Simulation summary

Q: What does r²SCAN+U give for Ba₃YFe₂O₈ (P3̄m1)?
A: The formation energy is -2.61 eV/atom.

Task: estimate the r2SCAN result for SrAu2InGa (P4/nmm).
Answer: formation energy -0.60 eV/atom

Q: What does r²SCAN+U give for BiUVO₆ (P3̄1c)?
A: The formation energy is -2.49 eV/atom.

Q: What does r²SCAN+rVV10 give for KInNbCl₆ (P3̄1c)?
A: The formation energy is -1.61 eV/atom.

Q: What does r2SCAN give for Mn2TaAl (P4/mmm)?
A: The formation energy is -0.16 eV/atom.

Task: estimate the r²SCAN+rVV10 result for Ba₅As₄ (Cmce).
Answer: formation energy -1.38 eV/atom

Task: estimate the r2SCAN result for MnTi₂S₄ (C2/m).
Answer: formation energy -1.49 eV/atom

Q: What does r2SCAN give for Y2Pd3CuSn4 (P-4m2)?
A: The formation energy is -0.65 eV/atom.

Q: What does r²SCAN+rVV10 give for Fr₃KH₄ (Cmmm)?
A: The formation energy is -0.22 eV/atom.

Q: What does r2SCAN give for Ag3(PO4)2 (P1)?
A: The formation energy is -1.30 eV/atom.

Task: estimate the r²SCAN+rVV10 result for NaSnBrCl₂ (P2₁/m).
Answer: formation energy -1.39 eV/atom

Q: What does r²SCAN+rVV10 give for CsCe₂S₆ (Immm)?
A: The formation energy is -1.71 eV/atom.

Q: What does r2SCAN give for RbCu2TeSe (I4mm)?
A: The formation energy is -0.59 eV/atom.

Task: estimate the r2SCAN result for Hf₆Ga₂Al (P6̄2m).
Answer: formation energy -0.36 eV/atom

Q: What does r2SCAN give for NaCaHgF₆ (P4₂nm)?
A: The formation energy is -2.59 eV/atom.

Q: What does r²SCAN+rVV10 give for YZnTe₂ (Amm2)?
A: The formation energy is -1.08 eV/atom.

Task: estimate the r²SCAN+U result for Cs2CuF4 (Cmce).
Answer: formation energy -2.57 eV/atom

Q: What does r²SCAN+rVV10 give for AgHgS (C2/m)?
A: The formation energy is -0.14 eV/atom.

Task: estimate the r2SCAN result for La₂ScP₃ (P3̄m1).
Answer: formation energy -1.72 eV/atom

Q: What does r²SCAN+rVV10 give for Ba₂Pd₆BiSb (C2/m)?
A: The formation energy is -0.59 eV/atom.

Q: What does r²SCAN+rVV10 give for C₁₃H₁₂N₂O₅ (P1̄)?
A: The formation energy is -0.22 eV/atom.

Q: What does r2SCAN give for silicon diphosphate (SiP₂O₇) (P6₃/m)?
A: The formation energy is -2.50 eV/atom.

Q: What does r2SCAN give for Bi₂Ti₃(PO₄)₆ (R3)?
A: The formation energy is -2.48 eV/atom.

Task: estimate the r²SCAN+U result for Na₃MoF₇ (Cm).
Answer: formation energy -2.95 eV/atom